Simulation summary

Task: estimate the DFT (r2SCAN) result for Sr3MnGe4As2 (P-3m1).
Answer: ρ_calc 5.01 g/cm^3, energy above the convex hull of competing phases 103 meV atom⁻¹, cohesion energy 3.65 eV per atom and DOS at the Fermi level 0.19 per eV per atom

Q: What does hybrid DFT (HSE06) give for VSe (#166)?
A: The theoretical E_gap is 2.35 eV.